Computed values

Crystal & Functional & Initial-state Zr-I bond length for the ligand that is lost [Å] & Total Wiberg-Mayer bond order to the leaving ligand & Relaxed bond stiffness (inverse compliance) of the bond being cleaved [N/m] & q_Bader(LG), reactant (LG = leaving group) [e] & ΔE_elec for dissociation into unrelaxed fragments [kJ/mol] \\
\hline
gas-phase reaction Zr(MeCp)I3 → Zr(MeCp)I2 + I & PBE0-D3(BJ) & 2.731 & 1.04 & 144 & -0.55 & 375 \\